| formula | space group | functional | average volume per atom [Å^3/atom] |
|---|---|---|---|
| Lu2Sn2O7 | Fd-3m | r2SCAN meta-GGA | 12.4 |